Simulation summary

formula	symmetry	system	functional	result
C₄H₁₂Br₂CuN₂₀	P4nc	-	PBEsol+DMFT	long-time d-shell moment in the paramagnet (maximum over sites) 0.741 Bohr magnetons; max. instantaneous d moment 0.880 Bohr magnetons
RhSeBr	P3m1	at the lattice parameters of RhTeBr	PBEsol+DMFT	long-time d-shell moment in the paramagnet (maximum over sites) 0.029 Bohr magnetons; max. instantaneous d moment 1.190 Bohr magnetons
MnSe	P-3m1	+1% biaxial strain in the (0001) plane	PBEsol+DMFT	long-time d-shell moment in the paramagnet (maximum over sites) 4.765 Bohr magnetons; max. instantaneous d moment 4.789 Bohr magnetons
CuPtCo₂O₄	P2/m	-	PBEsol+DMFT	long-time d-shell moment in the paramagnet (maximum over sites) 0.216 Bohr magnetons; max. instantaneous d moment 1.108 Bohr magnetons; QP mass enhancement 1.180
Hf₃TiC₂S₂	P-6m2	-	PBEsol+DMFT	long-time d-shell moment in the paramagnet (maximum over sites) 0.080 Bohr magnetons; max. instantaneous d moment 1.548 Bohr magnetons; QP mass enhancement 1.065
CaAg₂CuF₈	I-4	at the lattice parameters of BaAg₂CuF₈	PBEsol+DMFT	long-time d-shell moment in the paramagnet (maximum over sites) 0.970 Bohr magnetons; max. instantaneous d moment 0.986 Bohr magnetons
ZnV₂S₆	C2/m	-	PBEsol+DMFT	long-time d-shell moment in the paramagnet (maximum over sites) 0.234 Bohr magnetons; max. instantaneous d moment 1.778 Bohr magnetons; QP mass enhancement 1.189
Ba₂LaCoO₆	Fm-3m	+2% equibiaxial strain in (001)	PBEsol+DMFT	long-time d-shell moment in the paramagnet (maximum over sites) 1.970 Bohr magnetons; max. instantaneous d moment 2.329 Bohr magnetons
Mn3Sn2	Pnma	-	PBEsol+DMFT	long-time d-shell moment in the paramagnet (maximum over sites) 2.728 Bohr magnetons; max. instantaneous d moment 3.097 Bohr magnetons
MnAlB	C2/m	+1.2% equibiaxial strain in (001)	PBEsol+DMFT	long-time d-shell moment in the paramagnet (maximum over sites) 0.209 Bohr magnetons; max. instantaneous d moment 1.886 Bohr magnetons; QP mass enhancement 1.361
Co₃CuAl₄	P4/mmm	-	PBEsol+DMFT	long-time d-shell moment in the paramagnet (maximum over sites) 0.168 Bohr magnetons; max. instantaneous d moment 1.315 Bohr magnetons; QP mass enhancement 1.358
Ti₂VSi₂	P4/mbm	-	PBEsol+DMFT	long-time d-shell moment in the paramagnet (maximum over sites) 0.291 Bohr magnetons; max. instantaneous d moment 1.945 Bohr magnetons; QP mass enhancement 1.264
Ru4Co2PdNi	Amm2	-	PBEsol+DMFT	long-time d-shell moment in the paramagnet (maximum over sites) 0.739 Bohr magnetons; max. instantaneous d moment 1.640 Bohr magnetons; QP mass enhancement 1.721
TiMnIr	Imma	at the lattice parameters of ZrMnIr	PBEsol+DMFT	long-time d-shell moment in the paramagnet (maximum over sites) 2.209 Bohr magnetons; max. instantaneous d moment 2.848 Bohr magnetons
PtMo2Se4Te2	P-6m2	-	PBEsol+DMFT	long-time d-shell moment in the paramagnet (maximum over sites) 0.000 Bohr magnetons; max. instantaneous d moment 1.767 Bohr magnetons; QP mass enhancement 1.012
VSn₂Se₆	C2/m	under uniaxial strain of +3% in the [010] direction, other dimensions fixed	PBEsol+DMFT	long-time d-shell moment in the paramagnet (maximum over sites) 1.345 Bohr magnetons; max. instantaneous d moment 2.091 Bohr magnetons; QP mass enhancement 2.174
WV2S2Se4	Cm	on the lattice of WMo2S2Se4	PBEsol+DMFT	long-time d-shell moment in the paramagnet (maximum over sites) 0.427 Bohr magnetons; max. instantaneous d moment 1.829 Bohr magnetons; QP mass enhancement 1.373
CoPt₂Cu₂	P-3m1	-	PBEsol+DMFT	long-time d-shell moment in the paramagnet (maximum over sites) 1.624 Bohr magnetons; max. instantaneous d moment 1.883 Bohr magnetons
Nb₂Mn	P-3m1	-	PBEsol+DMFT	long-time d-shell moment in the paramagnet (maximum over sites) 0.327 Bohr magnetons; max. instantaneous d moment 2.049 Bohr magnetons; QP mass enhancement 1.294
Ca₂Co₂N₃	C2/m	at 15 gigapascals	PBEsol+DMFT	long-time d-shell moment in the paramagnet (maximum over sites) 0.363 Bohr magnetons; max. instantaneous d moment 1.612 Bohr magnetons; QP mass enhancement 1.445
PtCu₅Ti₄	P3m1	-	PBEsol+DMFT	long-time d-shell moment in the paramagnet (maximum over sites) 0.213 Bohr magnetons; max. instantaneous d moment 1.693 Bohr magnetons; QP mass enhancement 1.166
Rh₄Co₅	I4/mmm	-	PBEsol+DMFT	long-time d-shell moment in the paramagnet (maximum over sites) 0.787 Bohr magnetons; max. instantaneous d moment 1.662 Bohr magnetons; QP mass enhancement 1.944
IrCu₂Te₆	P-31m	-	PBEsol+DMFT	long-time d-shell moment in the paramagnet (maximum over sites) 0.003 Bohr magnetons; max. instantaneous d moment 0.383 Bohr magnetons; QP mass enhancement 1.001
MnAgF₆	R-3	at the lattice parameters of ReAgF₆	PBEsol+DMFT	long-time d-shell moment in the paramagnet (maximum over sites) 3.058 Bohr magnetons; max. instantaneous d moment 3.220 Bohr magnetons
Pd3Pt2Fe3	R-3m	on the lattice of Co3Pt2Fe3	PBEsol+DMFT	long-time d-shell moment in the paramagnet (maximum over sites) 2.626 Bohr magnetons; max. instantaneous d moment 2.828 Bohr magnetons
Mn₆FeInO₂	Fm-3m	-2.4% equibiaxial strain in (001)	PBEsol+DMFT	long-time d-shell moment in the paramagnet (maximum over sites) 3.655 Bohr magnetons; max. instantaneous d moment 3.790 Bohr magnetons
Mo₂CrRuN₄	P-3m1	P-3m1 ordering, 9% unlike pairs	PBEsol+DMFT	long-time d-shell moment in the paramagnet (maximum over sites) 1.074 Bohr magnetons; max. instantaneous d moment 2.159 Bohr magnetons; QP mass enhancement 1.441
TaMoAsP	Imm2	uniaxial [100] strain of +0.75%	PBEsol+DMFT	long-time d-shell moment in the paramagnet (maximum over sites) 0.055 Bohr magnetons; max. instantaneous d moment 1.738 Bohr magnetons; QP mass enhancement 1.053
V2GaC	P63/mmc	-	PBEsol+DMFT	long-time d-shell moment in the paramagnet (maximum over sites) 0.146 Bohr magnetons; max. instantaneous d moment 1.794 Bohr magnetons; QP mass enhancement 1.214
nickel tungstate (NiWO₄)	P2/c	at 8 gigapascals	PBEsol+DMFT	long-time d-shell moment in the paramagnet (maximum over sites) 1.809 Bohr magnetons; max. instantaneous d moment 1.867 Bohr magnetons
Sc₃NiZn₂	P4/mmm	-	PBEsol+DMFT	long-time d-shell moment in the paramagnet (maximum over sites) 0.062 Bohr magnetons; max. instantaneous d moment 1.019 Bohr magnetons; QP mass enhancement 1.042
Co₅Ge	P-3m1	-	PBEsol+DMFT	long-time d-shell moment in the paramagnet (maximum over sites) 1.545 Bohr magnetons; max. instantaneous d moment 1.848 Bohr magnetons; QP mass enhancement 4.665